According to r2SCAN meta-GGA, tolovkite (IrSbS) [P213] has a mean electron effective mass of 1.60 electron masses. According to r2SCAN meta-GGA, KBeScS3 [Cmcm] has a mean electron effective mass of 0.85 electron masses. At the r2SCAN meta-GGA level, Gd2MoO3(SeO3)3 [P-1] shows a mean electron effective mass of 9.90 electron masses. At the r2SCAN+rVV10 level, LiPaSnS4 [Imma] shows a mean electron effective mass of 7.10 electron masses. At the r2SCAN+rVV10 level, Ba3AlSb3 [Cmce] shows a mean electron effective mass of 0.61 electron masses. At the r2SCAN meta-GGA level, alpha-zinc diphosphide shows a mean electron effective mass of 0.95 electron masses. At the r2SCAN+rVV10 level, C10H12Ag2N2O6S8 [P21/c] shows a mean electron effective mass of 3.00 electron masses. At the r2SCAN+U level, V3O5F [P-1] shows a mean electron effective mass of 3.00 electron masses. According to HSE06+SOC, Ba2AgSi3 [Fddd] has a mean electron effective mass of 0.78 electron masses. At the r2SCAN+U+rVV10 level, CrIrCl6 [C2] shows a mean electron effective mass of 5.40 electron masses. According to r2SCAN+rVV10, Ba2CaTe3 [Fddd] has a mean electron effective mass of 0.39 electron masses. According to r2SCAN+U, CaSnVO5 [C2/c] has a mean electron effective mass of 5.10 electron masses. At the r2SCAN+rVV10 level, NaCaRhCl6 [P-31c] shows a mean electron effective mass of 8.20 electron masses. According to r2SCAN+U, CoSO4 [I-4] has a mean electron effective mass of 22.00 electron masses. At the r2SCAN+rVV10 level, K4TlI5 [I4/m] shows a mean electron effective mass of 0.48 electron masses. At the r2SCAN+rVV10 level, KAlP2S6 [Fdd2] shows a mean electron effective mass of 0.73 electron masses. According to r2SCAN meta-GGA, TlAg2ScF6 [R-3] has a mean electron effective mass of 0.92 electron masses. At the r2SCAN+rVV10 level, barium tetrachloroaluminate (BaAl2Cl8) [P2/c] shows a mean electron effective mass of 0.60 electron masses. At the r2SCAN meta-GGA level, PdSi64 [P-43m] shows a mean electron effective mass of 0.40 electron masses. At the r2SCAN+rVV10 level, CsTlI4 [P21/c] shows a mean electron effective mass of 0.75 electron masses. At the r2SCAN meta-GGA level, BaTcF6 [R-3] shows a mean electron effective mass of 9.80 electron masses. At the r2SCAN+rVV10 level, C5H7N3O4 [P-1] shows a mean electron effective mass of 9.90 electron masses. According to r2SCAN+rVV10, AsPO4 [P21/m] has a mean electron effective mass of 1.80 electron masses. According to r2SCAN+rVV10, C6H12N2O8 [P2_1/c] has a mean electron effective mass of 11.00 electron masses. According to r2SCAN+rVV10, Cs2PbNp2Se6 [C2/m] has a mean electron effective mass of 30.00 electron masses. According to HSE06+SOC, rock-salt silver monofluoride [Fm-3m] has a mean electron effective mass of 0.43 electron masses. At the r2SCAN+rVV10 level, InBrCl2 [P-1] shows a mean electron effective mass of 0.52 electron masses. At the r2SCAN+rVV10 level, Cs2CuBr2Cl2 [Cmce] shows a mean electron effective mass of 5.40 electron masses. At the r2SCAN meta-GGA level, AgAuAl2O4 [P-6m2] shows a mean electron effective mass of 0.58 electron masses. At the r2SCAN meta-GGA level, sodium metagermanate (Na2GeO3) [Cmc2_1] shows a mean electron effective mass of 0.44 electron masses. At the r2SCAN meta-GGA level, K2PbGeO4 [Pmn2_1] shows a mean electron effective mass of 0.79 electron masses. At the r2SCAN+rVV10 level, C24H20CdN10O6 [P-1] shows a mean electron effective mass of 3.30 electron masses.